DFT results

| crystal | space group | theory | result |
|---|---|---|---|
| Ca12N | P-3m1 | PBEsol | bulk modulus 22 GPa |
| half-Heusler ScPtSb (110) | - | r2SCAN | vacuum work function 3.90 eV |
| In3SeS3 | R3m | PBEsol | formation energy per atom -0.53 eV/atom |
| KTl2LaS3 | P21/m | HSE06 | theoretical energy band gap 2.19 eV |